Computed values

Task: estimate the ωB97M-V//ωB97X-D3(BJ) result for the gas-phase dissociation Ir(EtCp)(CO)⁺ → Ir(CO)⁺ + EtCp (remark: not checked against measurements).
Answer: dissociation energy at 0 K 4.97 eV

Task: estimate the ωB97M-V//ωB97X-D3(BJ) result for the gas-phase dissociation In(C5Me5)Me2⁻ (rearranged) → In(C5Me5)Me + CH3⁻ (remark: not checked against measurements).
Answer: dissociation energy at 0 K 2.92 eV

Task: estimate the ωB97M-V//ωB97X-D3(BJ) result for the gas-phase dissociation Cu(CNMe)⁺ → Cu⁺ + CNMe (CNMe: methyl isocyanide) (remark: not checked against measurements).
Answer: dissociation energy at 0 K 3.01 eV

Task: estimate the ωB97M-V//ωB97X-D3(BJ) result for the gas-phase dissociation MoPhF5⁻ → MoPhF4 + F⁻ (remark: not checked against measurements).
Answer: dissociation energy at 0 K 3.52 eV